Within PBE0-D3(BJ)//ωB97X-D3(BJ), ion-pair production in the gas phase (e + CFClBr → CFCl⁺ + Br⁻ + e) (remark: not checked against measurements) is found to have a thermochemical threshold energy at 0 K of 8.78 eV. Within CCSD(T)//ωB97X-D3(BJ), the gas-phase dissociative electron attachment e⁻ + WMe4 → WMe3 + CH3⁻ (remark: not checked against measurements) is found to have a thermochemical threshold energy at 0 K of 2.87 eV. ion-pair production in the gas phase (e + GeBr₄ → GeBr₃⁺ + Br⁻ + e) was studied in PBE0-D3(BJ)//ωB97X-D3(BJ) (remark: not checked against measurements), where its thermochemical threshold energy at 0 K equals 7.90 eV. CF₃⁻ formation from P(CF₃)₃ by gas-phase DEA with loss of neutral P(CF₃)₂ was studied in B2GP-PLYP-D3(BJ)//ωB97X-D3(BJ) (remark: not checked against measurements), where its thermochemical threshold energy at 0 K equals 1.17 eV. Within PBE0-D3(BJ)//ωB97X-D3(BJ), the gas-phase dissociative electron attachment e⁻ + Si(OMe)3(OiPr) → Si(OMe)2(OiPr) + OCH3⁻ (remark: not checked against measurements) is found to have a thermochemical threshold energy at 0 K of 3.65 eV. Within r2SCAN-D4//ωB97X-D3(BJ), the gas-phase ion-pair formation e⁻ + InH2Ph → InH2⁺ + Ph⁻ + e⁻ (remark: not checked against measurements) is found to have a thermochemical threshold energy at 0 K of 8.84 eV. the gas-phase ion-pair formation e⁻ + SnFCl2 → SnCl2⁺ + F⁻ + e⁻ was studied in r2SCAN-D4//ωB97X-D3(BJ) (remark: not checked against measurements), where its thermochemical threshold energy at 0 K equals 9.59 eV. the gas-phase dissociative ionization e⁻ + SiF2(NEt2) → SiF2⁺ + NEt2 + 2 e⁻ was studied in CCSD(T)//ωB97X-D3(BJ) (remark: not checked against measurements), where its thermochemical threshold energy at 0 K equals 12.79 eV.